DFT results

rhombohedral Cd₂AsBr (R3m); PET-OMat-S (machine-learned potential); elastic stiffness c44 3.87 GPa
HfSiC2 (P3m1), -1% uniaxial strain along [0001]; HSE06@PBE; calculated direct gap Eg,dir 2.236 eV